With GFN1-xTB (tight binding), we obtain for SnGe5C2 (space group P3m1) a cell volume per atom of 16.9 Å3/atom.

Calculations on ordered Mg$_{0.5}$Zn$_{0.5}$O (space group R-3m) (-1% uniaxial strain along [0001]) with rigid-ion Morse (force field) yield a cell volume per atom of 9.2 Å3/atom.

With GGA-PBE, we obtain for Y$_4$GaAlSb$_6$ (space group Pm) a cell volume per atom of 30.4 Å3/atom.

With PBE+U, we obtain for Mg$_2$CoZn$_2$O$_5$ (space group R-3m) a cell volume per atom of 9.9 Å3/atom.